Computed values

Within optB88-vdW, BiGe₄Sb₃Te₁₀ (Pm, monoclinic) (remark: doubtful: it includes the strain energy of another functional's geometry) is found to have an energy of mixing from Ge2Sb2Te5 and Ge2Bi2Te5 in the Cm structure of 1.396 meV/atom.